Simulation summary

Compound	Case	Method	Remark	Result
the gas-phase dissociative electron attachment e⁻ + SiHMe → SiMe + H⁻	-	CCSD(T)//ωB97X-D3(BJ)	not checked against measurements	thermochemical threshold energy at 0 K 2.50 eV
2H-moly disulfide	carbon on the sulfur site complexed with carbon on the sulfur site, 2H polytype, at the measured lattice, charge 0, atom: S with 3 Mo at 2.40 to 2.41 Å, 3.2 Å from the defect	PBEsol ΔSCF on r2SCAN geometries	such values missed their lab check, which had only other elements	core-level S 2p binding-energy shift (relative to the perfect crystal) -0.21 eV
Si substituting for Cu at the (101)[010] symmetric tilt grain boundary in θ-CuAl2	boundary loaded with 1.08 solute atoms per nm²	r²SCAN	a lower structure of the clean boundary exists; the solute's site lies off the boundary plane	shortest Si-Cu distance 2.41 Å; shortest Si-Al distance 2.53 Å; expansion normal to the boundary, relative to the clean one 0.03 Å
gaseous SeHI	name: hydridoiodoselenium	ωB97M-V//ωB97X-D3(BJ)	not checked against measurements	vertical ionization energy 8.96 eV; adiabatic ionization energy 8.93 eV; adiabatic electron affinity 1.92 eV